Computed values

Task: estimate the BLYP result for matlockite-type BaClF [P4/nmm].
Answer: computed lowest direct bandgap 5.53 eV

Task: estimate the HISS result for SnP2S6 [R3] (on the r2SCAN+rVV10 structure).
Answer: computed lowest direct bandgap 2.79 eV